DFT results

1. orthorhombic ruthenium diboride, Sn(Ru), on 1 of 8 sublattice sites: DFT (PBEsol) DOS within ~0.4 eV of E_F 0.322 states/eV per atom
2. MgSe2 (R-3m), neutral Mg vacancy, 24-atom cell: DFT (PBEsol) DOS within ~0.4 eV of E_F 0.359 states/eV per atom
3. Sc2RhGa3 (P63/mmc, no. 194), Zn(Ga), on 1 of 18 sublattice sites: DFT (PBEsol) (remark: doubtful: the average over energy may be far from the value at the Fermi level itself, and can even change the other way) DOS within ~0.4 eV of E_F 0.599 states/eV per atom
4. YSc2InN (P4/mmm, no. 123), neutral Y(Sc), 30-atom simulation cell: DFT (PBEsol) DOS within ~0.4 eV of E_F 0.453 states/eV per atom
5. Zr6CoIn2 (P-62m, no. 189): optB88-vdW DOS within ~0.4 eV of E_F 1.169 states/eV per atom
6. MoNi9Al2 (P4/mmm, no. 123): DFT-LDA DOS within ~0.4 eV of E_F 0.669 states/eV per atom
7. InGeGaTe3 (P3m1, no. 156), neutral V(Te) (next to 3 Ga and 3 In), 24-atom simulation cell: DFT (PBEsol) DOS within ~0.4 eV of E_F 0.390 states/eV per atom
8. BaPt2Ga2 (I4/mmm, no. 139), La(Ba), on 1 of 5 sublattice sites: vdW-DF DOS within ~0.4 eV of E_F 0.558 states/eV per atom
9. ScMnRh2 (Fm-3m, no. 225), Au(Rh), on 1 of 16 sublattice sites: DFT (PBEsol) DOS within ~0.4 eV of E_F 0.459 states/eV per atom, electron spin polarization in an energy window around E_F 36.18 %, largest atomic spin magnetic moment 3.770 μ_B
10. LaTa6Sn6 (P6/mmm, no. 191): HISS DOS within ~0.4 eV of E_F 0.237 states/eV per atom
11. LaY2In6 (P6/mmm, no. 191), neutral Y(In), 27-atom simulation cell: r2SCAN+SOC DOS within ~0.4 eV of E_F 0.428 states/eV per atom
12. Y2Rh3Cu (R-3m, no. 166), neutral V(Y), 24-atom simulation cell: HSE06 hybrid DFT (remark: doubtful: the average over energy may be far from the value at the Fermi level itself, and can even change the other way) DOS within ~0.4 eV of E_F 0.521 states/eV per atom
13. Hf8C3N2 (C2/m), neutral Hf vacancy (next to 3 C and 1 N), 26-atom cell: r2SCAN meta-GGA DOS within ~0.4 eV of E_F 0.369 states/eV per atom
14. Ti3Nb3Ge4 (C2, no. 5), Sn(Ge) (site 2 of 3), on 1 of 12 sublattice sites: HSE06 hybrid DFT DOS within ~0.4 eV of E_F 0.304 states/eV per atom
15. delta-Pd2Al3: DFT-LDA DOS within ~0.4 eV of E_F 0.238 states/eV per atom
16. RbMn3Cr2S8 (C2/m): r2SCAN meta-GGA DOS within ~0.4 eV of E_F 0.399 states/eV per atom, electron spin polarization in an energy window around E_F 31.61 %, largest atomic spin magnetic moment 3.631 μ_B
17. Ca4AgAu3Pb8 (I-42m, no. 121): BEEF-vdW DOS within ~0.4 eV of E_F 0.482 states/eV per atom
18. Rh2Pt4In5Sn3 (Pm, no. 6): DFT (PBEsol) DOS within ~0.4 eV of E_F 0.461 states/eV per atom, mixing energy relative to RhPt2Sn4 and RhPt2In4 in the R-3m structure -2.563 meV per atom
19. La2RhNiB2N2 (P-4m2): HSE06 hybrid DFT DOS within ~0.4 eV of E_F 0.225 states/eV per atom
20. CoNi2Zn (I4/mmm, no. 139): r2SCAN+rVV10 DOS within ~0.4 eV of E_F 0.749 states/eV per atom, electron spin polarization in an energy window around E_F -62.45 %, largest atomic spin magnetic moment 1.982 μ_B
21. Ti5Ta2Pd (Fmm2, no. 42): HSE06 hybrid DFT DOS within ~0.4 eV of E_F 0.866 states/eV per atom
22. Hf3Ti2Pt3 (P63/mcm, no. 193), neutral B(i), 32-atom simulation cell: SCAN DOS within ~0.4 eV of E_F 0.805 states/eV per atom
23. Nb2CN (P63/mmc, no. 194): SCAN+rVV10 DOS within ~0.4 eV of E_F 0.373 states/eV per atom
24. Sr2CaNi7B2 (C2/m, no. 12), Cu(Ni) (6-fold site), on 1 of 21 sublattice sites: HSE06 hybrid DFT DOS within ~0.4 eV of E_F 0.246 states/eV per atom